Simulation summary

c-Si, Zn(Si)–Cᵢ complex, net spin 0 μB at charge 0 and 1 μB at charge -1, in a metastable form at charge 0 by DD-r²SCAN (remark: the same atoms are lower as another defect; from an extrapolated curve; such barriers missed their lab check, and real ones can be far lower) => classical barrier for hole capture at charge state -1 (configuration-coordinate diagram) 1.51 eV
α-quartz SiO₂ (P3₂21, #154), As(Si)–C(O) complex, net spin 2 μB at charge +3 and 1 μB at charge +2, in a metastable form at charge +2 by HISS (remark: it has rearranged away from the named sites; one charge is never the lowest (negative U); the same atoms are lower as another defect; the spin is unsure; the pair isn't bound at some charges; an unsure charge correction; such barriers missed their lab check, and real ones can be far lower) => classical barrier for hole capture at charge state +2 (configuration-coordinate diagram) 0.00 eV, Marcus barrier for hole capture in charge state +2 0.00 eV
hexagonal GaN, Fe(Ga)–V(Ga) complex, net spin 2 μB at charge 0 and 3 μB at charge -1 by DD-r²SCAN (remark: the spin is unsure; may be a broken-symmetry spin state; the carrier changes its orbital on the way; from an extrapolated curve; such barriers missed their lab check, and real ones can be far lower) => classical e⁻ capture barrier (CCD curve crossing, q_initial = 0) 0.84 eV
anatase TiO₂ (I4₁/amd, #141), point defect Cu(Ti), net spin 2 μB at charge -1 and 1 μB at charge -2 by HISS (remark: a lower electronic state was found; the host also self-traps holes; such barriers missed their lab check, and real ones can be far lower) => classical barrier for hole capture at charge state -2 (configuration-coordinate diagram) 0.13 eV, Marcus barrier for hole capture in charge state -2 0.09 eV
zincblende GaP (F-43m, #216), point defect Rh(Ga), net spin 1 μB at charge +1 and 0 μB at charge 0 by HISS (remark: the spin is unsure; a lower electronic state was found; the carrier changes its orbital on the way; such barriers missed their lab check, and real ones can be far lower) => classical barrier for hole capture at charge state 0 (configuration-coordinate diagram) 0.09 eV, Marcus barrier for hole capture in charge state 0 0.07 eV
4H-SiC, As(Si)–P(C) complex, on the hexagonal site of C and the quasi-cubic site of Si, net spin 0 μB at charge +2 and 1 μB at charge +1, in a metastable form at charge +2 by HSE06 hybrid DFT (remark: the same atoms are lower as another defect; one charge is never the lowest (negative U); the pair isn't bound at some charges; such barriers missed their lab check, and real ones can be far lower) => classical barrier for hole capture at charge state +1 (configuration-coordinate diagram) 1.43 eV
monoclinic ZrO₂, point defect Cᵢ, net spin 1 μB at charge -3 and 0 μB at charge -4, in a metastable form at charge -3 by r2SCAN meta-GGA (remark: one charge is never the lowest (negative U); the same atoms are lower as another defect; such barriers missed their lab check, and real ones can be far lower) => classical e⁻ capture barrier (CCD curve crossing, q_initial = -3) 0.01 eV, Marcus electron-capture barrier, q = -3 0.01 eV
monoclinic HfO2 (P21/c), C on O's site next to Sn on Hf's site, on the O site with 4 Hf neighbours at a mean 2.20 Å, net spin 1 μB at charge -1 and 0 μB at charge -2 by DD-r²SCAN (remark: one charge is never the lowest (negative U); such barriers missed their lab check, and real ones can be far lower) => classical e⁻ capture barrier (CCD curve crossing, q_initial = -1) 1.01 eV, Marcus electron-capture barrier, q = -1 0.99 eV
InGaZnO₄ (P2/m, #10), W(In)–V(Zn) complex, with its cations ordered, on the In site with 6 O neighbours at a mean 2.19 Å, net spin 1 μB at charge +2 and 0 μB at charge +1 by HSE06 hybrid DFT (remark: the carrier changes its orbital on the way; such barriers missed their lab check, and real ones can be far lower) => classical e⁻ capture barrier (CCD curve crossing, q_initial = +2) 0.34 eV, Marcus electron-capture barrier, q = +2 0.46 eV, classical barrier for hole capture at charge state +1 (configuration-coordinate diagram) 0.17 eV, Marcus barrier for hole capture in charge state +1 0.13 eV
corundum (Al₂O₃), Mg(Al)–V(O) complex, net spin 0 μB at charge +1 and 1 μB at charge 0 by DD-r²SCAN (remark: from an extrapolated curve; such barriers missed their lab check, and real ones can be far lower) => classical e⁻ capture barrier (CCD curve crossing, q_initial = +1) 2.24 eV
c-In₂O₃, Ti(In)–V(In) complex, on the In site with 6 O neighbours at a mean 2.18 Å and the In site with 6 O neighbours at a mean 2.19 Å, net spin 2 μB at charge +2 and 1 μB at charge +1 by r2SCAN meta-GGA (remark: the same atoms are lower as another defect; one charge would lose its carrier to a band; from an extrapolated curve; such barriers missed their lab check, and real ones can be far lower) => classical e⁻ capture barrier (CCD curve crossing, q_initial = +2) 0.33 eV, Marcus electron-capture barrier, q = +2 0.60 eV
cubic GaAs, O(As)–V(As) complex, net spin 0 μB at charge 0 and 1 μB at charge -1 by DD-r²SCAN (remark: one charge is never the lowest (negative U); the same atoms are lower as another defect; such barriers missed their lab check, and real ones can be far lower) => classical e⁻ capture barrier (CCD curve crossing, q_initial = 0) 0.02 eV, Marcus electron-capture barrier, q = 0 0.02 eV, Marcus barrier for hole capture in charge state -1 0.46 eV